First-principles data

Fe3Ni4Pt in Pmma | r²SCAN | average Bader volume per Fe atom 10.6 Å³ | average Bader volume per Ni atom 11.2 Å³ | average Bader volume per Pt atom 17.0 Å³
KLi4Pd3F12 in Im-3 | r²SCAN | average Bader volume per K atom 15.9 Å³ | average Bader volume per Li atom 3.0 Å³ | average Bader volume per Pd atom 14.4 Å³ | average Bader volume per F atom 12.5 Å³